Q: What does DFT-HSE06 give for Au on Si's site next to interstitial C in diamond cubic Si (Fd-3m) (charge -2, spin 1/2, about Cs symmetry, nucleus: Si with 1 C at 1.86 Å, 3 Si at 2.30 to 2.49 Å and 1 Au at 2.42 Å, 1.86 Å from the atom with the most spin) (remark: the isotropic part lacks core polarization)?
A: The Si-29 contact hyperfine constant is 33.0 MHz and the A<sub>dip</sub>(²⁹Si) (A∥ = A<sub>iso</sub> + 2A_dip) is -0.73 MHz.

Q: What does DD-PBE0 on HSE06 geometries give for As incorporated on the Si sublattice (As<sub>Si</sub>) in quartz (SiO<sub>2</sub>) (P3<sub>2</sub>21, no. 154) (charge 0, spin 1/2, about C2 symmetry, nucleus: Si with 4 O at 1.61 to 1.63 Å, 3.13 Å from the atom with the most spin, mean of 2 alike) (remark: this charge is never the stable one; the isotropic part lacks core polarization)?
A: The Si-29 contact hyperfine constant is 0.94 MHz and the A<sub>dip</sub>(²⁹Si) (A∥ = A<sub>iso</sub> + 2A_dip) is 0.26 MHz.

Q: What does r²SCAN on HSE06 geometries give for the P–H complex (P<sub>C</sub>–H<sub>i</sub>) in 4H-SiC (4H polytype, charge +1, spin 1/2, on the hexagonal site of C, about Cs symmetry, nucleus: Si with 3 C at 1.85 to 1.86 Å, 1 H at 1.95 Å and 1 P at 2.16 Å, 1.95 Å from the atom with the most spin) (remark: this charge is never the stable one; the isotropic part lacks core polarization)?
A: The Si-29 contact hyperfine constant is -64.6 MHz and the A<sub>dip</sub>(²⁹Si) (A∥ = A<sub>iso</sub> + 2A_dip) is -4.00 MHz.

Q: What does r²SCAN on HSE06 geometries give for Y incorporated on the Si sublattice (Y<sub>Si</sub>) in beta-Si<sub>3</sub>N<sub>4</sub> (P6<sub>3</sub>/m, no. 176) (charge -2, spin 1/2, about Cs symmetry, nucleus: Si with 4 N at 1.72 to 1.73 Å, 7.39 Å from the atom with the most spin) (remark: this charge is never the stable one; the isotropic part lacks core polarization)?
A: The Si-29 contact hyperfine constant is -12.1 MHz and the A<sub>dip</sub>(²⁹Si) (A∥ = A<sub>iso</sub> + 2A_dip) is -0.61 MHz.